{"formula": "YN(100)/ScTaO4(010) interface", "xc": "r2SCAN+rVV10", "work of interfacial separation [J/m2]": 1.58, "shortest nearest-neighbor distance across the interface [angstrom]": 2.27, "interface dipole [eV]": -1.19}
{"formula": "Fm-3m Au(100) on Pm-3m CsPbCl3(100)", "xc": "r2SCAN+rVV10 with HSE06 band edges", "remark": "this method failed a lab check: a barrier's change between two metals on one substrate", "Schottky barrier height for holes [eV]": 0.346}
{"formula": "P-3m1 MgCl2(0001) on C2/c ZnSiO3(100), fit 3", "xc": "r2SCAN+rVV10", "work of interfacial separation [J/m2]": 0.338, "shortest nearest-neighbor distance across the interface [angstrom]": 2.53, "interface dipole [eV]": -0.676}
{"formula": "(001) tetragonal Ni3P surface", "case": "non-spin-polarized", "xc": "DFT-r2SCAN", "E_vac − EF [eV]": 5.0}
{"formula": "Ba on In2AsP(001)", "xc": "DFT-r2SCAN", "interfacial energy σ [J/m2]": -3.07}
{"formula": "film of Al(110) on LaFeO3(100)", "xc": "r2SCAN+rVV10 with HSE06 band edges", "remark": "this method failed a lab check: a barrier's change between two metals on one substrate", "Schottky barrier height for electrons [eV]": 1.10, "Schottky barrier height for holes [eV]": 2.56}
{"formula": "film of Zr2Si(101) on NaF(100), lattice match 2", "xc": "r2SCAN+rVV10 with HSE06 band edges", "remark": "this method failed a lab check: a barrier's change between two metals on one substrate", "Schottky barrier height for electrons [eV]": 1.69, "Schottky barrier height for holes [eV]": 7.15}
{"formula": "Ni3Al", "sg": "Fm-3m", "xc": "DFT-r2SCAN", "E_f [eV per atom]": -0.4, "measured": "Ni3Al (cubic, Pm-3m): formation enthalpy -153.1 kJ/mol (298 K)"}